Computed values

## thermal ALD growth of Ir on Ir(100) with the (η⁵-C5H5)Ir(CO)2 half-cycle followed by the N₂H₄ half-cycle, doses: 10 Pa for 2 s then 100 Pa for 10 s, with 5 s purges
a mean-field microkinetic model on r²SCAN+rVV10//rev-vdW-DF2 (worse than guessing on published processes) results
remark: this model missed its lab check; the precursor already loosens a ligand as it lands; the model has no sink for the precursor's carbon, so any that stays limits growth; self-limited growth
net GPC (Ir, 400 °C): 2.6 atoms/nm²